Computed values

formula; system; theory; remark; distance from the attacked Si to the leaving C [Å]; distance from the attacked Si to the molecule's S [Å]; distance from the molecule's S to the transferred H [Å]; distance from the leaving C to the transferred H [Å]
amorphous Si40O40N18C10H14 cell representing SiOCN with 11 at.% H; reaction Si-C + H2S → Si-SH + H-C of one molecule with one Si-C bond, at one 1.98 Å bond picked for a low transition state and for a low product, with the attacked Si bonded to 2 O, 1 N and 1 C, and the leaving C to 2 H and 2 Si at angles of 97°, 109° and 140° to the bond, in the product; r2SCAN+rVV10; the glass is a bond-switching model; 3.51; 2.14; 2.55; 1.09